LuCu2Si2 (I4/mmm) by DFT (PBEsol) => resistivity times mean free path, ρλ (along c) 16.29 10⁻¹⁶ Ω m²
AlB2-type TiB2 (P6/mmm), at 3 GPa by DFT (PBEsol) => resistivity times mean free path, ρλ (along c) 27.83 10⁻¹⁶ Ω m²
ZrTiN2 (P4/mmm), superlattice with 1/1 periodicity by r2SCAN meta-GGA => resistivity times mean free path, ρλ (along c) 6.352 10⁻¹⁶ Ω m²
LaAl2Ge2 (P-3m1), +2% strain along [0001], no Poisson relaxation by r2SCAN meta-GGA => resistivity times mean free path, ρλ (along c) 68.35 10⁻¹⁶ Ω m², energy relative to the unstrained cell 3.647 meV/atom, uniaxial stress, positive in tension 2.482 GPa
beryllium (P63/mmc), uniaxial strain ε = +1.2% along [0001] by r2SCAN meta-GGA => resistivity times mean free path, ρλ (along c) 27.08 10⁻¹⁶ Ω m², energy relative to the unstrained cell 1.452 meV/atom, uniaxial stress, positive in tension 4.851 GPa
Zr2Ni (I4/mcm) by DFT (PBEsol) => resistivity times mean free path, ρλ (along c) 12.87 10⁻¹⁶ Ω m²
Hf2CO (R3m), on the lattice of Hf2CN by r2SCAN meta-GGA => resistivity times mean free path, ρλ (along c) 18.25 10⁻¹⁶ Ω m²
rock-salt TiC (Fm-3m), -1.2% biaxial strain in the (001) plane by DFT (PBEsol) => resistivity times mean free path, ρλ (along c) 22.98 10⁻¹⁶ Ω m², energy relative to the unstrained cell 5.724 meV/atom, mean in-plane stress, positive in tension -7.978 GPa
LaRh2Si2 (I4/mmm) by DFT (PBEsol) => resistivity times mean free path, ρλ (along c) 10.88 10⁻¹⁶ Ω m²